formula; symmetry; method; result
tetragonal Sr2Ni3IrSb4 (strontium nickel iridium antimonide); P-4m2; r2SCAN meta-GGA; "magnetisation 0.007 T; spin polarisation at Fermi level -3 %"
Ni2RhPt3; P4/mmm; r2SCAN meta-GGA; "magnetisation 0.58 T; spin polarisation at Fermi level -53 %"
LiPuN2; I41/amd; r2SCAN meta-GGA; "magnetisation 0.68 T; spin polarisation at Fermi level 100 %"
rhombohedral NaAg2PuCl6 (sodium silver plutonium chloride); R-3; r2SCAN+rVV10; magnetisation 0.23 T
hexagonal intermetallic Y7Rh3; P63mc; r2SCAN meta-GGA; "magnetisation 0.014 T; spin polarisation at Fermi level 8 %"
cubic intermetallic V2MoMn; Fm-3m; r2SCAN meta-GGA; "magnetisation 0.098 T; spin polarisation at Fermi level -23 %"
triclinic NaLi2PuCl8 (sodium lithium plutonium chloride); P-1; r2SCAN+U; magnetisation 0.11 T
tetragonal intermetallic Ni3IrGa4; I4/mmm; r2SCAN meta-GGA; "magnetisation 0.048 T; spin polarisation at Fermi level -1 %"
Cr3NiAs4; P2/m; r2SCAN meta-GGA; "magnetisation 0.39 T; spin polarisation at Fermi level 45 %"
hexagonal intermetallic La3Sc2Sn3; P63/mcm; r2SCAN meta-GGA; "magnetisation 0.13 T; spin polarisation at Fermi level 50 %"
monoclinic Bi2CoMnO6 (bismuth cobalt manganese oxide); C2/c; r2SCAN+U; magnetisation 0.59 T
monoclinic KEu(NH2)3; P21/c; r2SCAN meta-GGA; "magnetisation 0.61 T; spin polarisation at Fermi level 82 %"
cubic ordered Ca2Ga0.5Al0.5; F-43m; r2SCAN meta-GGA; "magnetisation 0.062 T; spin polarisation at Fermi level -63 %"
monoclinic Np2SnCl8 (neptunium tin chloride); C2/m; r2SCAN+rVV10; magnetisation 0.32 T
trigonal intermetallic HfCo8Zn3; P3m1; r2SCAN meta-GGA; "magnetisation 0.97 T; spin polarisation at Fermi level -60 %"
orthorhombic intermetallic Nb12MnAl3; Pmmm; r2SCAN meta-GGA; "magnetisation 0.014 T; spin polarisation at Fermi level 21 %"